Calculated properties

Crystal; System; Theory; Remark; Insertion energy of the intact molecule from the gas phase to a site beside the bond in the empty glass [eV]
amorphous SiBCN with 8 at.% H (Si₂₈B₂₄N₅₄C₈H₁₀ model); reaction B-N + NH3 → B-NH2 + H-N of one molecule with one B-N bond, for a typical B–N bond of 1.44 Å, with 2 N and 1 C neighbors on the attacked B and 2 B and 1 Si on the leaving N, whose other bonds make angles of 98° and 129° with this bond; r2SCAN+rVV10; "not checked against measurements; the glass is a bond-switching model; this glass's gap and easiest reactions may be those of defects"; -0.33
amorphous fluorinated silicon oxide (SiOF) with 7 at.% fluorine (simulation cell Si₃₆F₈O₆₈); reaction Si-F + HF → Si-F + HF of one molecule with one Si-F bond, single representative bond, r = 1.58 Å, attacked Si: r(Si-F) = 1.58 Å, r(Si-O) = 1.60/1.61/1.61 Å, leaving F: bound to 1 Si; r2SCAN on r2SCAN+rVV10 geometries; "not checked against measurements; the glass is a bond-switching model"; -0.29